Calculated properties

the (100) Rh2O3(II)-type Fe2O3 surface (6.9 Å thick film) was studied in PBEsol+DMFT, where its largest lasting magnetic moment of any d shell in the paramagnetic regime equals 4.747 μB and its largest unscreened (instantaneous) d-shell local moment equals 4.770 μB.